Computed values

r²SCAN predicts that CaAgRuF6 (P42nm) has a ruthenium electric field gradient (V_zz) of -18.3 ×10²¹ V/m², an asymmetry parameter of the electric field gradient at Ru of 0.06, a Ru NQCC (absolute value) of 203 MHz and a highest NQR transition frequency for Ru of 60.9 MHz. r2SCAN shifted to the HSE06 gap gives Te2SO4F6 (P2_12_12_1, #19) a threshold energy for direct absorption of 1 per micrometer of 5.74 eV, a computed absorption onset relative to the band gap of 0.08 eV, a threshold energy for direct absorption of 10 per micrometer of 5.81 eV, an α at 589 nm (direct transitions only) of 0.00 per μm and an ideal PCE at 0.5 μm absorber thickness (direct transitions only) of 0.0 %.